Within RPBE, Ti at the Σ17 (410) symmetric tilt grain boundary ([001] tilt axis) in fcc Cu (solute coverage of one atom per 0.79 nm²) (remark: the same calculation in r2SCAN missed its lab check) is found to have an E_seg at the most favorable segregation site, relative to a substitutional site in bulk Cu (negative if bound) of -0.64 eV.
Sn at the coincidence interface of Cu(111) with N-terminated TiN(111) (substituting for Cu 0.8 Å from the interface plane, one solute atom per 0.66 nm², matched at 4:3 surface cells, rotated by 30°, TiN strained by -2.4% and -2.4%) was studied in r2SCAN meta-GGA (remark: not checked against measurements; an idealized interface, with no sites tried inside the TiN), where its dopant or impurity segregation energy, bulk Cu substitutional site as zero (negative if trapped) equals 0.61 eV.
Within r2SCAN meta-GGA, ruthenium at the coincidence interface joining Cu(111) to bcc Ta(110) (substituting on the most open Cu site, one solute atom per 0.78 nm², matched at 14:10 surface cells, rotated by 10.2°, Ta strained by 3.1% and -2.7%) (remark: not checked against measurements; an idealized interface, with no sites tried inside the Ta) is found to have a dopant or impurity segregation energy, bulk Cu substitutional site as zero (negative if trapped) of -1.23 eV.